DFT results

crystal & space group & system & method & remark & result & experimental value \\
\hline
GaHg2AgTe4 & I-42m & - & r²SCAN+rVV10 & - & density 6.98 g/cm3; formation energy ΔE_cp relative to the most competing phases 3 meV atom⁻¹; cohesive energy 2.44 eV/atom & - \\
Ni4Zr3Sb4 & I-42m & - & DFT-PBEsol & - & ΔE_f -0.69 eV/atom & - \\
CaSb2F8 & C2/m & - & r²SCAN+rVV10 & - & shear elastic modulus 14 GPa; E 36 GPa & - \\
Ta3ZrC4 & I4/mmm & - & DFT-r2SCAN & - & bulk elastic modulus 312 GPa & - \\
Nb3P & I-4 & - & DFT-r2SCAN & - & calculated band gap 0.00 eV & Nb3P (Ti3P type (tP32), P42/n): band gap 0 eV (a metal, no gap) \\
NbErSi & P4/nmm & - & DFT-r2SCAN & - & bulk elastic modulus 113 GPa & - \\
BaTiP2O8 & C2/m & - & r²SCAN+rVV10 & - & net magnetic moment μ 0.00 μB per atom & - \\
AlScCO & P63mc & - & r²SCAN, quasi-harmonic to first order & - & r²SCAN orientation-averaged coefficient of linear thermal expansion at 300 K 6.3 ppm/K; mean linear CTE (300–1000 K, r2SCAN) 8.0 ppm/K; Grüneisen γ (300 K, r²SCAN) 1.36; α_V B_T (300 K, r²SCAN) 3.43 MPa/K & - \\
Sn4Ag4La3 & Immm & no spin & DFT-r2SCAN & - & density 7.87 g/cm3; cohesive energy 3.95 eV/atom; D(E_F) 0.247 per eV per atom & - \\
Al2CaO4 & P21/m & - & DFT-HSE06 & - & calculated band gap 6.95 eV & - \\
Al3Co2 & P-3m1 & - & DFT-r2SCAN & the magnetic order is undecided & net magnetic moment μ 0.21 μB per atom & - \\
Cu2ZnSiS4 & Pc & - & G0W0 from r²SCAN & - & lowest direct E_g^QP (G0W0 from r2SCAN) 2.62 eV; direct QP gap minus fundamental QP gap (G_0W_0 from r2SCAN) 0.00 eV & Cu2ZnSiS4 (wurtz-stannite, Pmn21): smallest direct gap 3.32 eV (300 K) \\